With HSE06 hybrid DFT, we obtain for a neutral Ta vacancy (VTa) in CsTaI$_{6}$ [C2/c, monoclinic] (32-atom supercell) a theoretical gap between filled and empty levels of 0.000 eV.

Calculations on neutral antisite Sb on the Al sublattice (SbAl) (next to 4 P) in In$_{3}$Al$_{2}$P$_{3}$Sb$_{2}$ [Cm, monoclinic] (30-atom supercell) with SG4 yield a theoretical gap between filled and empty levels of 0.000 eV.

With HSE06 hybrid DFT, we obtain for a neutral Nb interstitial (Nb$_{\mathrm{i}}$) in ordered Ta$_{0.5}$Nb$_{0.5}$P [Pc, monoclinic] (32-atom supercell) a theoretical gap between filled and empty levels of 0.000 eV.

Calculations on SnGe$_{2}$Si$_{4}$ [Cm, monoclinic] with GFN1-xTB (tight binding) yield a theoretical gap between filled and empty levels of 0.000 eV.

Calculations on a Pb substitutional on Bi (PbBi) in a sheet of Bi$_{2}$Sb$_{2}$S$_{3}$Te$_{3}$ (1 out of 4) with r2SCAN+rVV10 yield a theoretical gap between filled and empty levels of 0.000 eV.

With HSE03, we obtain for CrF$_{5}$ [C2/c, monoclinic] a theoretical gap between filled and empty levels of 2.128 eV and a largest spin moment on one atom of 0.884 μB.

Calculations on a neutral Se vacancy (VSe) (site 2 of 5) in SnPt$_{2}$SSe$_{5}$ [P3m1, trigonal] (36-atom supercell) with HSE06+D3(BJ) yield a theoretical gap between filled and empty levels of 0.194 eV.

With DD-RSH-CAM, we obtain for neutral antisite Mn on the Se sublattice (MnSe) in kieserite-type H$_{2}$MnSeO$_{5}$ (36-atom supercell) (remark: not the ground state) a theoretical gap between filled and empty levels of 2.488 eV, a net spin moment of the cell of 21 μB and a largest spin moment on one atom of 4.413 μB.

Calculations on HfSn$_{2}$PtSe$_{8}$ [P3m1, trigonal] with rev-vdW-DF2 yield a theoretical gap between filled and empty levels of 0.000 eV.

With r2SCAN50, we obtain for a Sn substitutional on Ga (Sn$_{\mathrm{Ga}}$) (4-fold site) in Ga$_{4}$VO$_{8}$ [C2/m, monoclinic] (1 out of 8) a theoretical gap between filled and empty levels of 5.595 eV, a net spin moment of the cell of 3 μB and a largest spin moment on one atom of 1.651 μB.

With DD-r2SCANH, we obtain for a Nb substitutional on Al (NbAl) (site 2 of 2) in CaAl$_{2}$O$_{4}$ [P2$_{1}$/m, monoclinic] (1 out of 8) a theoretical gap between filled and empty levels of 3.979 eV and a net spin moment of the cell of 2 μB.

Calculations on Bi substituting for Mo (site 4 of 4) in Mo2S3Te [Pmm2] (1 in 8) with HSE06 hybrid DFT yield a theoretical gap between filled and empty levels of 0.000 eV.

Calculations on a neutral Li-on-Fe antisite (site 3 of 3) in Li4NbFe3O12 [P2] (40-atom cell) with r2SCAN meta-GGA (remark: not the ground state; doubtful) yield a theoretical gap between filled and empty levels of 0.000 eV.

Calculations on Cl substituting for S (site 3 of 3) in MgLa3AlS7 [P63] (1 in 14) with DD-r2SCANH yield a theoretical gap between filled and empty levels of 0.000 eV.

With DFT-LDA, we obtain for an In substitutional on Ge (InGe) (site 5 of 8) in Sn$_{3}$Ge$_{8}$Si [Pmm2, orthorhombic] (1 out of 16) a theoretical gap between filled and empty levels of 0.000 eV.

With DFT (PBEsol), we obtain for an As substitutional on W (AsW) (5-fold site) in La$_{2}$W$_{2}$O$_{9}$ [P$\bar{1}$, triclinic] (1 out of 4) a theoretical gap between filled and empty levels of 0.423 eV.

Calculations on a Te substitutional on Sb (TeSb) (site 2 of 3) in InGa$_{3}$AsSb$_{3}$ [Pm, monoclinic] (1 out of 12) with HSE06 hybrid DFT yield a theoretical gap between filled and empty levels of 0.000 eV.

With SOGGA, we obtain for Ag2ZnSnS4 [I-42m] a theoretical gap between filled and empty levels of 0.175 eV.

Calculations on a Sb substitutional on Se (SbSe) in SnGeSeTe [Cm, monoclinic] (1 out of 9) with optPBE-vdW yield a theoretical gap between filled and empty levels of 0.000 eV.

With DFT (PBEsol), we obtain for a Ru substitutional on Si (RuSi) in sinoite (Si$_{2}$N$_{2}$O) (12.5% Ru doping) a theoretical gap between filled and empty levels of 1.029 eV.

Calculations on a Si substitutional on P (SiP) (4-fold site) in RbZn$_{4}$P$_{3}$ [R$\bar{3}$m, rhombohedral] (1 out of 12) with HSE06 hybrid DFT yield a theoretical gap between filled and empty levels of 0.000 eV.

Calculations on a Cr substitutional on Ag (CrAg) in delafossite AgInO$_{2}$ (7.69% Cr doping) with HSE06 hybrid DFT yield a theoretical gap between filled and empty levels of 0.116 eV and a net spin moment of the cell of 5 μB.

With HSE06 hybrid DFT, we obtain for a neutral Sn vacancy (VSn) (site 1 of 3) in ordered Sn$_{0.3}$Ge$_{0.1}$Si$_{0.6}$ [Cm, monoclinic] (30-atom supercell) (remark: doubtful: the moment doesn't fit the electron count, so bands are partly filled on this k-mesh) a theoretical gap between filled and empty levels of 0.000 eV, a net spin moment of the cell of 1.5 μB and a largest spin moment on one atom of 0.217 μB.

Calculations on rock-salt SnSe with r2SCAN meta-GGA (remark: doubtful: the k-points may have missed a band edge, or a crossing of bands) yield a theoretical gap between filled and empty levels of 0.024 eV.

With HSE06 hybrid DFT, we obtain for Sb substituting for Te (site 2 of 4) in Cd5ZnSe2Te4 [P3m1] (1 in 16) a theoretical gap between filled and empty levels of 0.000 eV.

Calculations on Hg substituting for Al (site 1 of 2) in Ga3Al2BAs6 [P3m1] (1 in 6) with r2SCAN meta-GGA yield a theoretical gap between filled and empty levels of 0.000 eV.

With optB88-vdW, we obtain for Ca3Bi2Sb [P-31m] a theoretical gap between filled and empty levels of 0.000 eV.

With HSE06 hybrid DFT, we obtain for Ra$_{2}$Si [Fm$\bar{3}$m, cubic] a theoretical gap between filled and empty levels of 0.158 eV.

Calculations on Ag$_{2}$CuAsO$_{4}$ [P1, triclinic] with SG4 yield a theoretical gap between filled and empty levels of 0.098 eV.

With DFT (PBEsol), we obtain for a neutral Cl vacancy (VCl) (site 3 of 3) in a sheet of Nb$_{3}$TeCl$_{7}$ (33-atom supercell) a theoretical gap between filled and empty levels of 0.226 eV.

Calculations on a neutral As interstitial (As$_{\mathrm{i}}$) in ordered In$_{0.75}$Al$_{0.25}$As [R3m, rhombohedral] (48-atom supercell) with DFT-LDA yield a theoretical gap between filled and empty levels of 0.000 eV.

With HISS, we obtain for a P substitutional on N (PN) (site 2 of 2) in 413 MAX phase Ti$_{4}$AlN$_{3}$ (4.17% P doping) a theoretical gap between filled and empty levels of 0.000 eV.